AlPd2Ga [Cmcm]; HSEsol; average DOS within approximately ±0.2 eV of the Fermi level 0.240 states/eV per atom
MnAgF6 [R-3]; DFT-PBEsol; average DOS within approximately ±0.2 eV of the Fermi level 0.664 states/eV per atom; spin polarization P close to the Fermi level 99.45 %; maximum atom-resolved spin moment 2.252 μB
Au3Ag [Pmm2]; r²SCAN+rVV10+SOC; average DOS within approximately ±0.2 eV of the Fermi level 0.302 states/eV per atom; average electron speed at the Fermi level 11.23 10⁵ m/s
Nb6MoPt [Pm-3]; vdW-DF-cx; average DOS within approximately ±0.2 eV of the Fermi level 1.047 states/eV per atom
D022 VPt3 [I4/mmm], +1.5% uniaxial strain along [110], other dimensions held; WC; average DOS within approximately ±0.2 eV of the Fermi level 0.952 states/eV per atom; average electron speed at the Fermi level 3.002 10⁵ m/s; spin polarization P close to the Fermi level 30.93 %; maximum atom-resolved spin moment 0.609 μB [observed: unstrained VPt3 (phase not stated): ordered moment = 1 μB (for V, 1.7 K, atomically ordered)]
MnWB4 [Immm]; DFT-HSE06; average DOS within approximately ±0.2 eV of the Fermi level 0.259 states/eV per atom; spin polarization P close to the Fermi level 30.91 %; maximum atom-resolved spin moment 4.014 μB
Ti4AuSiC2 [P-6m2]; DFT-HSE06; average DOS within approximately ±0.2 eV of the Fermi level 0.386 states/eV per atom
V3C2N [Immm], ε_biax = +0.5% in the (001) plane; HISS; average DOS within approximately ±0.2 eV of the Fermi level 0.376 states/eV per atom; energy relative to the unstrained structure 1.039 meV/atom; average in-plane stress (tensile positive) 3.906 GPa